Simulation summary

crystal & symmetry & case & method & N(E) within ~0.2 eV of E$_F$ [states/eV per atom] \\
\hline
TiMoN2 & P-6m2 & (11-20) surface, 5.7 Å film & DFT (LDA) & 0.733 \\
Ru$_2$Ir (0001) surface & P$\bar{3}$m1 & slab thickness = 13.2 Å & WC & 1.162 \\
ordered NiGe$_{0.5}$Si$_{0.5}$ (100) surface & Pmn2$_1$ & slab thickness = 6.8 Å & DFT (LDA) & 0.412 \\
HfTaSe$_4$ & P2/m & - & PBE+D3(BJ) & 0.345 \\